Calculated properties

With r²SCAN+rVV10, we obtain for Rb3Ac3NpS8 (space group R-3m) a mean Rb Bader volume of 29.0 Å3, a mean Ac Bader volume of 25.5 Å3, a mean Np Bader volume of 19.6 Å3 and a mean S Bader volume of 36.6 Å3.